## (131) orthorhombic B3CoV surface (space group Cmcm), no spin
DFT (r2SCAN) results
electron work function: 4.90 eV

## (111) tetragonal CuRhZr surface (space group P4/nmm)
DFT (r2SCAN) results
electron work function: 4.12 eV

## (010) orthorhombic Hf2Sn surface (space group Pnma)
r2SCAN+rVV10 results
electron work function: 4.25 eV

## (100) orthorhombic GaGd3O surface (space group Pnma)
DFT (r2SCAN) results
electron work function: 2.86 eV